Simulation summary

Compound & Space group & Case & Method & Computed E_g [eV] \\
\hline
Cu2ZnSiTeS3 & P1 & - & HSE06+D3 & 2.43 \\
Mg3TeO6 & R-3 & start: r²SCAN & GW (G₀W₀@r2SCAN) & 6.49 \\